Calculations on FeCoRuGe (R3m) with hybrid DFT (HSE06) (remark: doubtful: it includes the strain energy of another functional's geometry) yield an energy relative to the P3m1 ordering with 33% unlike pairs of -5.690 meV/atom.
Calculations on CsMg3ZnNAs2 (Pmm2) with sX-LDA yield a calculated band gap of 0.25 eV.
With DFT (LDA), we obtain for C18Cl12 (C2/c) a reciprocal of the direction-averaged inverse hole effective mass of 5.200 m₀.
Calculations on MoVSi (Pnma) with hybrid DFT (HSE06) yield a calculated band gap of 0.00 eV.
Calculations on RuPtP (F-43m) ((110) in-plane biaxial strain of -1%) with DFT (PBEsol) yield a density of states N(E) averaged over approximately EF ± 0.2 eV of 0.336 states/eV per atom, an avg. Fermi velocity vF of 8.572 10⁵ m/s, a strain-induced change in total energy of 3.637 meV/atom and a mean in-plane normal stress in the tension-positive convention of -4.004 GPa.
Calculations on Ta4Zr (I4/m) with SG4 yield a density of states N(E) averaged over approximately EF ± 0.2 eV of 1.430 states/eV per atom.
Calculations on GaAl3As2P2 (Pm) with DFT (r2SCAN) yield a smallest first-neighbour distance of aluminum of 2.365 Å and a longest Al–X distance (X = first-shell neighbor) of 2.454 Å.
Calculations on K2Ag (P6/mmm) with r2SCAN+SOC yield a density of states N(E) averaged over approximately EF ± 0.2 eV of 0.387 states/eV per atom and an avg. Fermi velocity vF of 6.752 10⁵ m/s.
With hybrid DFT (HSE06), we obtain for MnCo2Pt9 (P4/mmm) a total magnetic moment per atom of 0.97 μB/atom.
With DFT (r2SCAN), we obtain for In8Al2P8BiSb (Pm) (-1% biaxial strain in the (010) plane) a longest Bi–X distance (X = first-shell neighbor) of 2.857 Å.
With DFT (LDA), we obtain for Sc2Co4MgZn (Amm2) a density of states N(E) averaged over approximately EF ± 0.2 eV of 0.813 states/eV per atom.
Calculations on TlC4O2F2 (P-1) (+1.5% uniaxial strain along [010], other dimensions held) with DFT (r2SCAN) yield a me* of 1.14 m₀.
With BLYP+D3, we obtain for K2NaLaF6 (I4/m) an atomic volume of 18.5 Å3/atom.
Calculations on CaAgGa3 (I4mm) with SCAN+rVV10 yield a density of states N(E) averaged over approximately EF ± 0.2 eV of 0.325 states/eV per atom.
With GAM, we obtain for La2NiGaO6 (C2/m) (magnetic moments reversed on every other (001) plane) (remark: doubtful: it includes the strain energy of another functional's geometry) a total energy relative to the FM-initialised calculation of -0.14 meV per Ni atom.
With hybrid DFT (HSE06), we obtain for BaPb2Te3 (P-3m1) (+0.5% biaxial strain in the (0001) plane) a cell length a of 4.752 Å, a cell length c of 11.54 Å, a ρ of 6.874 g/cm3, an average nearest-neighbor distance of 3.324 Å, a smallest first-neighbour distance of lead of 3.296 Å and a longest Pb–X distance (X = first-shell neighbor) of 3.297 Å.
Calculations on Mg2ZrSnN4 (P2/m) with DFT (r2SCAN) yield a ρ of 5.756 g/cm3, an average nearest-neighbor distance of 2.223 Å, a cell length a of 5.499 Å, a lattice parameter b of 3.191 Å, a cell length c of 5.502 Å and a conventional unit-cell parameter β of 109.9 °.
With SevenNet-0 (machine-learned potential), we obtain for PbMgSSe (R-3m) (ordered R3m structure with 12% unlike-atom pairs) an energy relative to the ordered R-3m structure of 4.369 meV/atom.
Calculations on Ir2CoPdSi2 (P3m1) (-1% biaxial strain in the (0001) plane) with SOGGA yield an atomic volume of 12.7 Å3/atom.
Calculations on Nb2NiBi (P2_1/m) ((010) in-plane biaxial strain of +1%) with DFT (PBEsol) yield an atomic volume of 18.0 Å3/atom.
With DFT (LDA), we obtain for V3Cr3RhGa (R3) (same cell size and shape as V3Mo3RhGa) a density of states N(E) averaged over approximately EF ± 0.2 eV of 1.256 states/eV per atom, a spin polarisation in the vicinity of the Fermi level of 1.77 % and a largest on-site spin moment of 1.234 μ_B.
Calculations on SrCaPb4O10 (P1) with MACE-MPA-0 (machine-learned potential) yield a G_Hill of 33.07 GPa, an isotropic Young's modulus in the Voigt–Reuss–Hill (VRH) scheme of 88.43 GPa, a ν_VRH of 0.337, a longitudinal sound velocity vl (polycrystalline) of 4.271 km/s, a polycrystalline shear wave velocity of 2.118 km/s and a Debye characteristic temperature from elastic data of 282.5 K.
Calculations on Cs3MoO3Cl3 (R3) with PET-MAD-S 1.6+D3(BJ) (machine-learned potential) (remark: without LO-TO splitting) yield a top zone-centre optical mode of 918 cm^-1.
Calculations on CuAgSc2S3Te (Cm) (same cell size and shape as CuAgAl2S3Te) with sX-LDA yield a calculated band gap of 1.32 eV.